DFT results

Task: estimate the r2SCAN ΔSCF result for an O atom (of a hydroxyl; neighbours Zn at 2.00 Å (which has 4 O), Zn at 2.06 Å (4 O), In at 2.26 Å (5 O); H at 1.000 Å; 1.0 Å from the defect) at interstitial H (charge +1; as a hydroxyl; nearest metals Zn at 2.5 Å, In at 2.5 Å, Ga at 2.5 Å, Zn at 2.6 Å and In at 2.7 Å) in amorphous In-Ga-Zn oxide (In:Ga:Zn = 1:3:2) (remark: a learned potential made the glass; without the cell's charged background, about 0.2 eV higher per unit of positive charge).
Answer: O 1s core-level shift (CLS) from the mean O binding energy in the pristine film 1.13 eV

Task: estimate the harmonic transition-state theory on RPBE//rev-vdW-DF2 result for the reaction SiH4* → SiH3* + H* on Si-terminated ZrSi2(021) (axes c < a < b) (remark: DFT didn't follow the whole path).
Answer: log10 of the reverse rate constant in s⁻¹ at 300 °C, per site at unit coverages -0.2 and base-10 logarithm of the reactive sticking coefficient at 300 °C -6.7

Q: What does r2SCAN+rVV10 give for a freestanding (001)-oriented film of θ-phase Al$_2$O$_3$ (C2/m, 6 cation layers thick) (indexed on a 11.8 × 2.9 × 5.6 Å cell, 2×1 cell, with 1 × (O added as a peroxide) on each face per 34 Å² cell) (remark: not checked against measurements)?
A: The interlayer separation Δz between cation planes 1 and 2 (plane 1 at the surface, two-face average) is 2.646 Å, the interlayer separation Δz between cation planes 2 and 3 (plane 1 at the surface, two-face average) is 2.838 Å and the interlayer separation Δz between cation planes 3 and 4 (plane 1 at the surface, two-face average) is 2.600 Å.

Q: What does LAK ΔSCF on r2SCAN geometries give for the O atom (of those within 4 Å) whose 1s level changes most at interstitial H (charge -1) in amorphous InGaZnO$_4$ quenched at 270 K/ps (remark: not checked against measurements; a learned potential made the glass; some sites aren't minima in HSE06; some sites include a lasting rearrangement of the glass; most sites probably have a lower form)?
A: The O 1s XPS BE shift variability between sites (1 SD, n = 32) is 0.41 eV.

Task: estimate the r2SCAN ΔSCF on r2SCAN+rVV10 geometries result for a Si atom (bonded to O and 3 C) of intact adsorbed SiMe3(OMe) on a-HfO$_2$ with OH coverage of 6.7 nm⁻² (adsorbate coverage of 0.84 per nm²) (remark: not checked against measurements; one small patch, and a learned potential made the glass).
Answer: core-level Si 2p3/2 binding-energy shift (relative to Si bonded to O and 3 C in gaseous SiMe3(OMe)) -0.42 eV, initial-state part of the Si 2p3/2 shift (relative to Si bonded to O and 3 C in gaseous SiMe3(OMe)) 0.64 eV and final-state (screening) part of the Si 2p3/2 shift (relative to Si bonded to O and 3 C in gaseous SiMe3(OMe)) -1.06 eV

Task: estimate the rev-vdW-DF2//r2SCAN+rVV10 result for the etch step *NbCl4 + *Cl → NbCl5(g) (the Nb is an adatom, and takes Cl from the terrace) on Nb(110) with 4.9 Cl per nm² on its terrace (1.23 nm² cell) (remark: not checked against measurements).
Answer: E$_{rxn}$ to the isolated products 5.69 eV

Task: estimate the r2SCAN+rVV10 result for the reaction Hf(OiPr)4 → C12H27HfO4* + H* (by C-H scission; Hf(OiPr)4 = tetraisopropoxohafnium) on clean (001) surface of C54-TiSi$_2$ (supercell area of 1.57 nm²) (remark: the slab has a lower form).
Answer: C–H separation at the saddle point for the bond that breaks 1.66 Å, minimum possible magnitude of the transition state's imaginary frequency 928 cm⁻¹ and zero-point correction to the activation energy measured from the separated reactants -0.13 eV

Task: estimate the PBE0-D3(BJ)//ωB97X-D3(BJ) result for gaseous GaMe2(O2CH) (name: (formato)dimethylgallium) (remark: not checked against measurements).
Answer: VIE 9.96 eV, IE_ad 9.10 eV, adiabatic electron affinity (AEA) for forming the rearranged anion 0.08 eV and VDE of the rearranged anion 1.81 eV

Q: What does r2SCAN molecular dynamics give for the As primary knock-on atom (PKA) in cubic GaAs [F$\bar{4}$3m, #216] (single 11.9 eV recoil event, 4 Ga nearest neighbours, 144-atom supercell at 0 K, initial velocity ~3° from [111] and 68° from the vector to one of those neighbours, aimed to miss the Ga atom 4.2 Å ahead by 2.1 Å)?
A: The ΔE$_{pot}$ at 59.28 fs (relative to the pristine crystal) is 8.73 eV, the ΔE$_{pot}$ at 95.11 fs (relative to the pristine crystal) is 9.60 eV, the ΔE$_{pot}$ at 140.11 fs (relative to the pristine crystal) is 10.29 eV, the ΔE$_{pot}$ at 200.11 fs (relative to the pristine crystal) is 10.27 eV, the ΔE$_{pot}$ at 305.11 fs (relative to the pristine crystal) is 9.82 eV and the ΔE$_{pot}$ at 455.11 fs (relative to the pristine crystal) is 8.64 eV.

Q: What does optB86b-vdW on r2SCAN geometries give for vacancy-mediated gold diffusion in tetragonal CuAl$_2$ [I4/mcm, #140] (substitutional on the Al site, paired with V_Al) (remark: not checked against measurements)?
A: The vacancy–solute binding energy, positive for attraction is 0.17 eV.

Task: estimate the DFT-LDA result for polar Pca2₁ ZrO$_2$ containing Mg on 3.12% of cation sites together with compensating O-site vacancies on 1.56% of O sites ((111) layer, +3% biaxial strain, one quasi-random Zr$_{31}$MgO$_{63}$ structure, lowest polarization-inversion path found with no constraint on the path, 32 formula units) (remark: not checked against measurements; the polar phase is strongly distorted).
Answer: switching barrier E$_b$ 16.9 meV per formula unit

Q: What does HSE06 on r2SCAN geometries give for an In atom (neighbours O at 2.05, 2.11, 2.16, 2.17 and 2.18 Å; nearest metal Zn at 3.06 Å; 2.52 Å from the defect) at interstitial H (charge +1; as a hydroxyl; nearest metals In at 2.5 Å, Ga at 2.7 Å, In at 2.7 Å, In at 2.8 Å and In at 3.1 Å) in amorphous 2:1:1 indium-gallium-zinc oxide (remark: such values missed their lab check, which had only other elements; a learned potential made the glass; the sign means little, as η is near 1)?
A: The ¹¹⁵In NQCC (C_Q) is 318 MHz and the quadrupolar asymmetry parameter η$_Q$ is 0.90.